DFT results

| formula | space group | theory | result |
|---|---|---|---|
| Ba8PdAu2P | P2/m | r2SCAN | phosphorus 3p occupation number per atom 5.0; DOS-weighted average of E − E_F over occupied P 3p states -2.03 eV |
| LiAmW2O8 | P2/c | r2SCAN | magnetic moment 0.5 Bohr magnetons per atom |
| MgN2I2 | C2/m | r2SCAN shifted to the HSE06 gap + SOC | refractive index in the long-wavelength limit 1.84; electronic contribution to the dielectric constant 3.38; optical constant n at 589 nm 1.88; long-wavelength birefringence 0.090; 589 nm birefringence 0.098; Abbe number V_d 26 |
| Ta5Nb4Pt | P4/mmm | r2SCAN | G 51.2 GPa; E 142 GPa; Poisson ratio (ν) 0.38; density ρ 13.8 g/cm³; bulk modulus of elasticity 202 GPa; universal anisotropy index A^U 0.10 |
| PrOs4As12 | Im-3 | r2SCAN | bulk elastic modulus 145 GPa |
| Ta2RuB2 | P4/mbm | r2SCAN | C_abs/V of a small sphere in water (400–700 nm) 12 μm²/μm³; C_abs/V of a small sphere in water (700–1350 nm) 4.0 μm²/μm³ |
| Ca2InAlS5 | Cmc21 | r2SCAN shifted to the HSE06 gap | refractive index in the long-wavelength limit 2.35; electronic contribution to the dielectric constant 5.53; optical constant n at 589 nm 2.47; long-wavelength birefringence 0.011; 589 nm birefringence 0.014; Abbe number V_d 15 |
| Cu2HgSiTe2Se2 | C2 | r2SCAN+rVV10 | conduction-band density-of-states effective mass 0.071 m_e; N_c at 300 K 4.7e+17 cm^-3; splitting between the lowest and second-lowest conduction bands 1.39 eV; hole effective mass m_h* 0.32 m_e; hole density-of-states effective mass 0.54 m_e; effective density of states in the valence band at 300 K 9.9e+18 cm^-3 |
| Cu2AuSi | Pmmm | r2SCAN | mean Bader basin volume V_Bader of Cu 11.2 Å3; mean Bader basin volume V_Bader of Au 18.2 Å3; mean Bader basin volume V_Bader of Si 13.4 Å3 |
| Ta6Ru5Pd | Immm | r2SCAN | DOS at the Fermi level 0.81 per eV per atom |
| LaAu2Zn2 | I4/mmm | r2SCAN | minimum Au–Zn interatomic distance 2.63 Å; minimum La–Au interatomic distance 3.26 Å |
| Tl2SrBr4 | C2/m | r2SCAN+rVV10 | effective mass of electrons 0.72 m_e |
| Sr3Sn5 | Cmcm | r2SCAN | C_abs/V of a small sphere in water (400–700 nm) 14 μm²/μm³; C_abs/V of a small sphere in water (700–1350 nm) 5.0 μm²/μm³ |
| ZrMoN | P4/nmm | r2SCAN | bare plasma frequency ω_pl 4.99 eV; root-mean-square Fermi velocity 5.75 ×10⁵ m/s; ρ_0λ product 12.5 ×10⁻¹⁶ Ω m²; minimum plasma frequency 4.69 eV; ħω_p (max) 5.14 eV; ρ_0λ along the best axis 12.2 ×10⁻¹⁶ Ω m² |
| CsKSeO3 | P-3m1 | r2SCAN | E_f -1.6 eV/atom |
| RhPd2Pt6 | C2/m | r2SCAN | bulk elastic modulus 237 GPa |
| YIrGa3 | P21/m | r2SCAN | Fermi-level DOS including spin-orbit effects 0.37 per eV per atom |
| Tl2CrF5 | P4/mmm | r2SCAN+U | mean Bader basin volume V_Bader of Tl 29.1 Å3; mean Bader basin volume V_Bader of Cr 7.3 Å3; mean Bader basin volume V_Bader of F 14.5 Å3 |
| LaPtZn | Pnma | r2SCAN | electric field gradient (EFG) V_zz at lanthanum nuclei -5.06 ×10²¹ V/m²; η_Q(La) 0.84; absolute value of the nuclear quadrupole coupling constant of lanthanum 25.2 MHz; highest nuclear quadrupole resonance frequency of lanthanum 4.99 MHz; electric field gradient (EFG) V_zz at zinc nuclei -2.12 ×10²¹ V/m²; η_Q(Zn) 0.98 |
| La4Rh4Ge3 | C2/c | r2SCAN | minimum Rh–Ge interatomic distance 2.50 Å; minimum La–Rh interatomic distance 2.84 Å |
| inverse spinel copper(II) gallate | Imma | r2SCAN | oxygen 2p occupation number per atom 5.0; centroid of the occupied O 2p PDOS (E_VBM = 0) -4.21 eV |
| Rh2AuIn | P4/mmm | r2SCAN | magnetic moment 0.2 Bohr magnetons per atom |
| Au2Al2Sn | P63/mmc | r2SCAN | Bader partial charge averaged over Au sites -2.18 e; Bader partial charge averaged over Al sites 1.87 e; Bader partial charge averaged over Sn sites 0.61 e |
| Pd4Cu4Zn | I4/mmm | r2SCAN | absolute value of the nuclear quadrupole coupling constant of copper 11.7 MHz; highest nuclear quadrupole resonance frequency of copper 6.09 MHz; electric field gradient (EFG) V_zz at zinc nuclei 3.83 ×10²¹ V/m²; η_Q(Zn) 0.00; absolute value of the nuclear quadrupole coupling constant of zinc 11.3 MHz; highest nuclear quadrupole resonance frequency of zinc 3.39 MHz |